Calculated properties

Crystal  Symmetry  Method  E_f [eV per atom]
RuPO4  Cmcm  DFT (r2SCAN)  -1.7
ordered Ba0.5Ca0.5AgBi  #164  HSE06+D3  -0.8